crystal & system & theory & remark & zero-point correction to the forward barrier (with hydrogen) [eV] & zero-point correction to the forward barrier (with deuterium) [eV] & zero-point correction to the reverse barrier (with hydrogen) [eV] & zero-point correction to the reverse barrier (with deuterium) [eV] & zero-point correction to the reaction energy (with hydrogen) [eV] & zero-point correction to the reaction energy (with deuterium) [eV] \\
\hline
a Si dangling bond (backed by two N and one O) near the interface of Si4O5N2 on Si(001) & 1.9 Å into the amorphous Si4O5N2 from interface 1, total charge +1, reaction: Si-H → bare Si + H on a nearby anion & DFT (r2SCAN) & one path at one site in one model; only H's modes are counted; not checked against measurements & -0.101 & -0.071 & -0.161 & -0.114 & 0.060 & 0.042 \\